[r2SCAN+rVV10] amorphous In–Sn–Zr–O (25.6 at.% In, 9 at.% Sn, 3 at.% Zr and 62.4 at.% O) (remark: a learned potential made the glass): mass density (ρ) = 6.653 g cm⁻³, Young's modulus E = 112 GPa, average cation CN = 5.77, average distance between bonded atoms = 2.133 Å, energy of formation ΔEf = -1.94 eV atom⁻¹
[r2SCAN+rVV10] amorphous Ge24As12Te64 (remark: a learned potential made the glass): mass density (ρ) = 5.364 g cm⁻³, Young's modulus E = 20.3 GPa, mean coordination number = 2.67, average distance between bonded atoms = 2.657 Å, energy of formation ΔEf = 0.0716 eV atom⁻¹
[r2SCAN+rVV10] amorphous Si–Sr–O–N (27.3 at.% Si, 12.9 at.% Sr, 44.2 at.% O and 15.5 at.% N) (remark: a learned potential made the glass): mass density (ρ) = 3.327 g cm⁻³, Young's modulus E = 85.9 GPa, average cation CN = 4.91, average distance between bonded atoms = 2.099 Å, energy of formation ΔEf = -2.60 eV atom⁻¹
[r2SCAN+rVV10] amorphous GeAsSe (atomic ratio Ge:As:Se = 25:38:37) (remark: a learned potential made the glass): mass density (ρ) = 4.591 g cm⁻³, Young's modulus E = 24.8 GPa, mean coordination number = 2.87, average distance between bonded atoms = 2.442 Å, energy of formation ΔEf = -0.0509 eV atom⁻¹
[r²SCAN] MoTiTa glass (atomic ratio Mo:Ti:Ta = 72:16:12) (remark: a learned potential made the glass): mass density (ρ) = 9.899 g cm⁻³, mean coordination number = 12.9, average distance between bonded atoms = 2.909 Å, energy of formation ΔEf = 0.216 eV atom⁻¹
[a learned potential] amorphous AsSbTeSe (atomic ratio As:Sb:Te:Se = 6:21:32.1:40.9): mass density (ρ) = 5.308 g cm⁻³, atomic density (N) = 30.93 atoms/nm³, mean coordination number = 2.561
[r2SCAN+rVV10] amorphous Hf–Sn–Zn–In–O (11.3 at.% Hf, 9.8 at.% Sn, 9.8 at.% Zn, 6.8 at.% In and 62.3 at.% O) (remark: a learned potential made the glass): mass density (ρ) = 7.360 g cm⁻³, Young's modulus E = 117 GPa, average cation CN = 5.59, average distance between bonded atoms = 2.081 Å, energy of formation ΔEf = -2.38 eV atom⁻¹
[r2SCAN+rVV10] amorphous Si–Ca–O–N (24.9 at.% Si, 15.3 at.% Ca, 49 at.% O and 10.8 at.% N) (remark: a learned potential made the glass): mass density (ρ) = 2.812 g cm⁻³, Young's modulus E = 91.3 GPa, average cation CN = 4.83, average distance between bonded atoms = 2.027 Å, energy of formation ΔEf = -2.80 eV atom⁻¹
[r2SCAN+rVV10] amorphous Si–K–P–Mg–O (23.2 at.% Si, 8.2 at.% K, 4.1 at.% P, 1.9 at.% Mg and 62.6 at.% O) (remark: a learned potential made the glass): mass density (ρ) = 2.264 g cm⁻³, Young's modulus E = 42.3 GPa, average cation CN = 4.56, average distance between bonded atoms = 2.012 Å, energy of formation ΔEf = -2.81 eV atom⁻¹
[r²SCAN] FeNbB glass (atomic ratio Fe:Nb:B = 60:15:25) (remark: a learned potential made the glass): mass density (ρ) = 7.488 g cm⁻³, mean coordination number = 12.1, average distance between bonded atoms = 2.512 Å, energy of formation ΔEf = -0.0306 eV atom⁻¹
[r2SCAN+rVV10] amorphous In–Zn–O (25.7 at.% In, 17.9 at.% Zn and 56.4 at.% O) (remark: a learned potential made the glass): mass density (ρ) = 6.395 g cm⁻³, Young's modulus E = 98.8 GPa, average cation CN = 5.00, average distance between bonded atoms = 2.099 Å, energy of formation ΔEf = -1.67 eV atom⁻¹
[r2SCAN+rVV10] amorphous Si–Ca–O–N (27.6 at.% Si, 11.3 at.% Ca, 50.1 at.% O and 11 at.% N) (remark: a learned potential made the glass): mass density (ρ) = 2.666 g cm⁻³, Young's modulus E = 84.1 GPa, average cation CN = 4.52, average distance between bonded atoms = 1.937 Å, energy of formation ΔEf = -2.72 eV atom⁻¹